crystal & symmetry & method & remark & result \\
\hline
MnRh2O4 & Pnma & r2SCAN+U & - & bulk modulus K 217 GPa \\
WMoTc$_2$(110) slab & Fm-3m, No. 225 & r2SCAN meta-GGA & - & γ$_{surf}$ 2.85 J m-2 \\
CaSm$_2$Se$_4$(112) slab & I-42d, No. 122 & r2SCAN meta-GGA & - & γ$_{surf}$ 0.62 J m-2 \\
In2AlN3 & Cmc21 & r2SCANh & without LO-TO splitting & maximum zone-center phonon frequency (no LO-TO splitting) 706 cm^-1 \\